Simulation summary

## Nb7B4C4 in Immm, r2SCAN structure, axes a < b < c
LAK results
vF (Fermi-surface average): 5.99 ×10⁵ m/s